First-principles data

Pt/Re/Ru(0001) at +1% strain, 190 °C
functional: VASP (RPBE)
normalized first moment of the d-projected DOS: -2.75 eV
minimum energy change for swapping with a second-layer atom: 1.18 eV
adsorption energy of CO: -0.886 eV
M-CO stretch of top-site CO: 426 cm^-1
C–O stretching wavenumber of CO adsorbed at a top site: 2069 cm^-1

(111) surface of rhodium at 200 °C
functional: our DFT code (PBE)
normalized first moment of the d-projected DOS: -1.98 eV
minimum energy change for swapping with a second-layer atom: 0.00 eV
C–O stretching wavenumber of CO adsorbed at a top site: 2029 cm^-1
desorption temperature: 536 K
θ_CO: 0.75 ML

Au/Ir(111)
functional: our DFT code (PBE)
normalized first moment of the d-projected DOS: -3.72 eV
minimum energy change for swapping with a second-layer atom: 1.48 eV
signed deviation of OH from the scaling relation: 0.16 eV
overpotential η of oxygen reduction: 0.784 V

Pd₃Au/Ir(111) under +1% strain
functional: RPBE
normalized first moment of the d-projected DOS: -2.17 eV
minimum energy change for swapping with a second-layer atom: 1.14 eV
signed deviation of OH from the scaling relation: 0.09 eV

Pt overlayer on Pd(111) (−1% applied strain)
functional: our DFT code (PBE)
normalized first moment of the d-projected DOS: -2.23 eV
minimum energy change for swapping with a second-layer atom: 0.04 eV
signed deviation of OH from the scaling relation: 0.34 eV
overpotential η of oxygen reduction: 0.616 V

Pt/Rh(111) at 100 °C
functional: VASP (RPBE)
normalized first moment of the d-projected DOS: -2.38 eV
minimum energy change for swapping with a second-layer atom: 0.28 eV
M-CO stretch of top-site CO: 481 cm^-1
desorption temperature: 291 K
θ_CO: 0.25 ML